Calculated properties

We ran ωB97X-D3(BJ) on gas-phase ligand exchange between HfH₃Cl and SiH₄ to form HfH₄ and SiH₃Cl and found that its Hf-H distance (new bond in the first product) is 1.85 Å, its Hf-H Mayer bond order (new bond in the first product) is 0.96, its Hirshfeld charge on the Hf in the first product is 0.76 e, its Si-Cl distance (new bond in the second product) is 2.05 Å, its Si-Cl Mayer bond order (new bond in the second product) is 1.13 and its Hirshfeld charge on the Si in the second product is 0.34 e.